Simulation summary

| Crystal | Space group | Case | Method | Remark | Mean atomic volume [Å³ per atom] |
|---|---|---|---|---|---|
| ordered GeS0.5Se0.5 | Pmc21, #26 | - | DFT (LDA) | doubtful: it relaxed to a cell whose proportions differ from the given one's by over 8% | 20.2 |
| W3Mo4 intermetallic | Fmm2, #42 | under uniaxial strain of +1.6% in the [001] direction | EAM (force field) | - | 15.9 |